Within PBEsol, Ta at the Σ11 (113)[1-10] symmetric tilt grain boundary in fcc Rh (1.19 solute atoms per nm²) (remark: the same calculation in r2SCAN missed its lab check; the solute's site lies off the boundary plane) is found to have a segregation energy at the most stable site, relative to the most stable site in bulk Rh (negative = bound) of -0.04 eV.